First-principles data

The (100) surface of ε-Bi2O3 [Pccn] (ending in Bi over O) was studied in r2SCAN meta-GGA, where its displacement of surface bismuth atoms away from the middle of the slab equals -0.01 Å.